N_O-In_Hf in monoclinic HfO2 (net charge +1, electron spin 1/2, host O site with 3 bonds to Hf averaging 2.08 Å, symmetry close to C1) was studied in DD-PBE0 on HSE06 geometries, where its total hafnium spin population equals 0.01 electrons, its total indium spin population equals 0.00 electrons, its total nitrogen spin population equals 0.78 electrons and its total oxygen spin population equals 0.21 electrons.